SevenNet-l3i5 (machine-learned potential) predicts that PdNiSn [P4/nmm] (remark: doubtful: the cell is unstable against strain in DFT) has an elastic modulus C11 of 164.3 GPa, an elastic modulus C12 of 122.2 GPa, an elastic modulus C13 of 120.1 GPa, an elastic modulus C33 of 213.4 GPa and an elastic modulus C44 of -27.19 GPa.

r2SCAN meta-GGA predicts that Cd2Zn3S4Se [I-4m2] (in the Mg2Zn3S4Se lattice) (remark: without LO-TO splitting) has a highest-frequency Γ mode without LO–TO splitting of 330 1/cm.